DFT results

formula	system	method	remark	result
indium gallium oxide (amorphous, 1 In per 2 Ga)	In atom (bonded to 5 O; to 6 O without the defect; 2.90 Å from the defect) at interstitial H (charge -1; as a hydroxyl; nearest metals Ga at 2.4 Å, Ga at 2.6 Å, In at 2.7 Å, Ga at 2.9 Å and In at 2.9 Å)	LAK on r²SCAN geometries	such values missed their lab check, which had only other elements; a learned potential made the glass; metals trap two of the electrons, and in HSE06 such forms are almost never as stable as charge +1; includes a lasting rearrangement of the glass	¹¹⁵In quadrupolar coupling constant C_Q 381 MHz
orthorhombic Sb2Se3	Sn-on-Se substitution (Sn_{Se}), 4c Wyckoff site, 3 Sb neighbors, mean distance 2.87 Å	DD-RSH-CAM	-	minimum Sn–Se interatomic distance in charge state +4 2.68 Å; off-center distance of the Sn dopant, charge state +4 1.59 Å; minimum Sn–Se interatomic distance in charge state 0 2.81 Å; off-center distance of the Sn dopant, charge state 0 0.72 Å; minimum Sn–Sb interatomic distance in charge state -2 2.88 Å; off-center distance of the Sn dopant, charge state -2 0.27 Å